When Sr$_{2}$RuTaO$_{6}$ (P4/mmm, #123) (under uniaxial strain of +0.75% in the [110] direction) is calculated with PBEsol, the mean transverse strain ε$_{trans}$ is -0.237 %.
We ran PBE on TaNb$_{2}$TiCo$_{8}$ (P3m1, #156) (under uniaxial strain of +0.5% in the [0001] direction) and found that its mean transverse strain ε$_{trans}$ is -0.139 %.
When α-quartz silica (under uniaxial strain of +2% in the [0001] direction) is calculated with PBEsol (remark: doubtful), the mean transverse strain ε$_{trans}$ is -0.115 %.
When Mn$_{3}$Co$_{6}$Ga$_{2}$Sn (P$\bar{3}$m1, #164) (under uniaxial strain of -1.2% in the [0001] direction) is calculated with PBEsol, the mean transverse strain ε$_{trans}$ is 0.269 %.